DFT results

Compound	Space group	Theory	Energy of mixing from MgP4 and MgAs4 in the P21/c structure [meV/atom]
MgAs3P	Pc	TPSS	25.35